Calculated properties

PET-MAD-S 1.6 (machine-learned potential) predicts that Sc₃Ru₂Cu [P4/mmm] has a shear modulus (Hill average) of 54.22 GPa, a Young's modulus (Hill average) of 139.7 GPa, an elastic constant C11 of 217.8 GPa, an elastic constant C12 of 49.54 GPa, an elastic constant C13 of 67.37 GPa and an elastic constant C33 of 185.2 GPa.
MACE-MPA-0 (machine-learned potential) predicts that Ba₂Mg₂As₂O [I4/mmm] has a shear modulus (Hill average) of 25.88 GPa, a Young's modulus (Hill average) of 62.07 GPa, an elastic constant C11 of 77.11 GPa, an elastic constant C12 of 33.62 GPa, an elastic constant C13 of 16.40 GPa and an elastic constant C33 of 42.86 GPa.